DFT results

PBE predicts that Y4Ga3BN8 (space group #6) has a calculated density of 4.797 g/cm³, a mean nearest-neighbour distance of 1.919 angstrom, an a-axis lattice constant of 6.746 angstrom, a length of lattice vector b of 3.674 angstrom, a unit cell dimension c of 9.607 angstrom and a β (conventional cell) of 91.16 °.